{"compound": "C2 Ge1 Ti4 Zn1", "space_group": "P-6m2", "method": "PBE", "formation energy [eV/atom]": -0.7}
{"compound": "Ge1 Hf1 O8 Si1 Sn1", "space_group": "Imm2", "method": "WC", "remark": "doubtful: it includes the strain energy of another functional's geometry", "formation energy [eV/atom]": -2.3}